Crystal; Symmetry; System; Method; Remark; Ratio to the clean film's ballistic conductance (along the same crystal direction)
TaP; I41md; free-standing 1.14 nm thick (001) film, 8 atomic layers, unlike faces with the top one Ta-terminated, with 9 O atoms/nm² adsorbed in an ordered layer on the top face, 300 K, current along the more conductive in-plane <100> axis; PBEsol on rescaled r²SCAN geometries; "not checked against measurements; for the clean film: functionals differ widely on its moments"; 0.759